| Crystal | Space group | System | Method | Result |
|---|---|---|---|---|
| beta-Ga2O3 | C2/m | P on O's site, on the 4i site with 3 Ga neighbours at a mean 1.87 Å | DFT (r2SCAN) | distance from the P atom to its nearest neighbour, Ga (charge -1) 2.17 Å; displacement of the P atom from the lattice site (charge -1) 0.56 Å |
| zinc-blende GaAs | F-43m | interstitial P | hybrid DFT (HSE06) | distance from the P atom to its nearest neighbour, Ga (charge +1) 2.21 Å; distance from the P atom to its nearest neighbour, Ga (charge 0) 2.27 Å; distance from the P atom to its nearest neighbour, Ga (charge -1) 2.22 Å |